First-principles data

Crystal & Symmetry & System & Method & Remark & Isotropic hyperfine parameter a(⁶⁹Ga) [MHz] & Dipolar hyperfine coupling T(⁶⁹Ga) (A∥ = A$_{iso}$ + 2T) [MHz] \\
\hline
wurtzite gallium nitride & P6$_3$mc & Mn-As pair ($\mathrm{Mn_{Ga}}$–$\mathrm{As_{N}}$), charge 0, spin 2, about C3v symmetry, nucleus: Ga with 3 N at 1.93 to 1.94 Å and 1 As at 2.30 Å, 3.86 Å from the atom with the most spin, mean of 3 alike & r2SCAN on HSE06 geometries & the isotropic part lacks core polarization; in a test radical the isotropic part was over 25% off the all-electron value & 11.9 & 1.03 \\
beta-Ga2O3 & C2/m & S on O's site next to S on O's site, charge +1, spin 1/2, on the O site with 3 Ga at a mean 1.91 Å and the O site with 3 Ga at a mean 1.91 Å, about Ci symmetry, nucleus: Ga with 5 O at 1.93 to 2.09 Å and 1 S at 2.36 Å, 2.36 Å from the atom with the most spin, mean of 2 alike & hybrid DFT (HSE06) & this charge is never the stable one; the isotropic part lacks core polarization & 199 & 15.8 \\